r²SCAN-L run on hexagonal Y-Au-Al compound Y₃Au₂Al₃ (P6̄2m) finished: density of electronic states g(E) within roughly 0.4 eV on either side of the Fermi level = 0.614 states/eV per atom